First-principles data

With r2SCAN on HSE06 geometries, we obtain for substitutional magnesium on the zirconium site paired with substitutional germanium on the zirconium site in monoclinic zirconium oxide (P2_1/c) (charge -1, spin 1/2, about C1 symmetry, nucleus: Zr with 7 O at 2.05 to 2.31 Å, 3.64 Å from the atom with the most spin) (remark: this charge is never the stable one) a quadrupole coupling eQVzz/h of ⁹¹Zr of -30.2 MHz and a net spin on the atom (in its Voronoi cell) of 0.000 electrons.

Calculations on rutile TiO2 with 2 Ga for Ti and 1 O vacancy in 8 formula units (lowest arrangement found, (101) film clamped to the lattice of IrO2, space group P1, the ideal rutile cell's axes) with DFT-LDA (remark: not checked against measurements; for one orientation of the dopants; the film keeps a shear from its dopants' order) yield a lattice constant a of 4.592 Å, a lattice constant b of 4.440 Å and a lattice constant c of 2.957 Å.

With r2SCAN ΔSCF on r2SCAN+rVV10 geometries, we obtain for a surface W atom (bonded to 10 W, and to O of the adsorbate; 0.1 Å above the adsorbate-free surface's top heavy atom) beside intact adsorbed MeSO3H on pristine W(110) (coverage 0.88 per nm²) (remark: its lab check passed, but had no case like this; at best metastable, as a reacted form is lower) a core-level W 4f7/2 binding energy (from the Fermi level, calibrated to one measured line) of 31.50 eV, a core-level W 4f7/2 binding-energy shift (relative to the substrate's own line) of 0.11 eV, an initial-state part of the W 4f7/2 shift (relative to the substrate's own line) of 0.31 eV and a final-state (screening) part of the W 4f7/2 shift (relative to the substrate's own line) of -0.20 eV.

With binary-encounter-Bethe (BEB) theory on G0W0 levels//ωB97X-D3(BJ), we obtain for gaseous CrO3 (name: chromium trioxide) (remark: not checked against measurements) a total electron-impact ionization cross section at 100 eV of 7.83 Å², a total electron-impact ionization cross section at 200 eV of 6.97 Å², a total electron-impact ionization cross section at 500 eV of 4.51 Å² and a total electron-impact ionization cross section at 1000 eV of 2.85 Å².

With DFT (r2SCAN), we obtain for interstitial Cl in amorphous Ga-Zn oxide (Ga:Zn = 1:5) (charge -1, as a chloride ion, with Cl bonded to Zn at 2.30 Å, Zn at 2.36 Å) (remark: a learned potential made the glass; a lower form exists) a highest harmonic wavenumber of the defect's atoms, with the host held of 260 cm-1 and a Bader charge of that Cl of -0.66 e.

Calculations on the intermediate of HCl-mediated Nb-N bond scission in NbO(OH)2-NHNbO(OH)2 (cluster model of the surface oxide on Nb nitride) in water (3 further explicit waters, etchant at 1 mol/L, its parts already together, a path on which the metal first binds the new group; at this point: with the bond whole and a new group other than water on the metal) with B3LYP-D4/C-PCM yield an angle between the new bond and the bond to the leaving group of 168 degrees.

Calculations on single Cd atom on suspended h-BN monolayer containing one Stone-Wales (5-7-7-5) defect (where it lands from above, in a periodic sheet of 72 atoms) with HSE06+rVV10 on r2SCAN+rVV10 geometries (remark: the atom heals the defect) yield a highest filled level relative to the vacuum (on the atom's side) of -5.83 eV and a lowest empty level relative to the vacuum (on the atom's side) of -1.13 eV.

Calculations on one Kr atom in amorphous Y2Si2O7 (at one cell's bottleneck, in a ring of 4 Y, 3 Si and 7 O atoms, centred 0.24 Å from the nearest atom of the undisturbed glass, closest contact Kr to O 2.57 Å) with PBE0-D3(BJ) on r2SCAN+rVV10 geometries (remark: not checked against measurements; a learned potential made the glass; bonds of the glass change; a lower path may be missing) yield a barrier to permeation (highest point of the easiest path through the glass, relative to the free gas) of 4.48 eV and a barrier to diffusion (highest point of the easiest path through the glass, relative to the lowest site) of 3.88 eV.

With r2SCAN ΔSCF, we obtain for an O atom (neighbours In at 2.06 Å (which has 5 O), In at 2.08 Å (5 O), In at 2.09 Å (4 O); 2.54 Å from the defect) at an O vacancy with one H 3.3 Å away (charge -1; as H on metal; the missing O was bonded to 3 In and 1 Zn; the metals nearest to the vacant site are In at 1.8 Å, In at 1.9 Å, In at 2.0 Å, In at 3.4 Å and In at 3.5 Å) in a-In-Zn-O (cation ratio In:Zn = 2:1) (remark: not checked against measurements; a learned potential made the glass; metals trap two of the electrons, and in HSE06 such forms are almost never as stable as charge +1; without the cell's charged background, about 0.2 eV higher per unit of positive charge) a core-level O 1s binding-energy shift (relative to its element's mean in the defect-free film) of -0.82 eV.

With RPBE, we obtain for a single Hf atom adsorbed at the B step edge (triangular microfacet) of Rh(111) (remark: the same calculation in r2SCAN+rVV10 missed its lab check on metal adatoms) an adsorption energy at the step's foot, from the free atom (negative if bound) of -7.658 eV.

With DFT (r2SCAN), we obtain for a vacancy on the silicon sublattice paired with substitutional vanadium on the silicon site in 4H-carborundum (on the hexagonal site of Si and the quasi-cubic site of Si, net spin 1 μB at charge -2 and 0 μB at charge -3) (remark: the spin is unsure; may be a broken-symmetry spin state; such barriers missed their lab check, and real ones can be far lower) a classical capture barrier from the configuration-coordinate curves (electron capture at charge -2) of 0.02 eV and a Marcus capture barrier (electron capture at charge -2) of 0.02 eV.

With DFT (r2SCAN), we obtain for B on Nb's site in amorphous NbN (mean over sites) (remark: not checked against measurements; a learned potential made the glass; sites were chosen for an easy hop of the host's atom) a barrier to hop into a neighbouring Nb vacancy of 1.26 eV.

With DFT (r2SCAN), we obtain for O interstitial in low-density amorphous InGaZnO4 (5.24 g/cm³) (at a site where it rests at charge 0 as a peroxide ion, with O bonded to Ga at 1.93 Å, Zn at 2.25 Å, In at 2.48 Å, and O bonded to Zn at 2.11 Å, In at 2.15 Å, Zn at 2.38 Å) (remark: a learned potential made the glass; not checked against measurements, and a related check on crystals missed; a single hole may be bound too weakly; one site in one model; includes a lasting rearrangement of the glass; a lower form of another sort isn't counted) an effective correlation energy U of -0.35 eV.

With r2SCAN+rVV10, we obtain for the reaction O-Sb(OEt)2* + H2O → O-Sb(OH)(OEt)* + EtOH (co-reactant's ligand exchange; following O-H* + Sb(OEt)3 → O-Sb(OEt)2* + EtOH; the grafted Sb is bonded to one O of the surface) on hydroxylated (101) surface of α-cristobalite SiO2, 4.9 OH nm⁻², all single silanols (1.63 nm² cell) a H-O distance at the transition state (a bond that the reaction forms) of 1.09 Å, a Sb-O distance at the transition state (a bond that the reaction forms) of 2.25 Å, a O-H distance at the transition state (a bond that the reaction breaks) of 1.37 Å, a Sb-O distance at the transition state (a bond that the reaction breaks) of 2.14 Å and a lower bound on the transition state's imaginary frequency of 357 cm-1.

Calculations on the conversion of H2O2 + Sn(OH)(CH3)2(OSn(OH)2(CH3)) to Sn(OH)(CH3)2(OOH) + Sn(OH)3(CH3) in water (undissociated molecules at 1 mol/L in pure water, no explicit solvent) with r2SCAN-D4/SMD//B3LYP-D4 (remark: checked against only a few measurements) yield a Gibbs energy of reaction at 25 °C of -1.0 kJ/mol.

With r2SCAN-D4/SMD//B3LYP-D4, we obtain for the aqueous cleavage of the Si-O bond of Si(OSiH3)2(CH3)-OSiH3 (a cluster model of a low-k organosilicate) by water (helped by acetic acid) (3 further explicit waters, etchant at 1 mol/L, associative path) (remark: this method missed its lab check) a Gibbs energy barrier at 25 °C (largest rise from the reactants or any minimum reached first) of 84.1 kJ/mol and a log10 of the Eyring rate per bond in s⁻¹ (25 °C, 1 mol/L of etchant) of -1.9.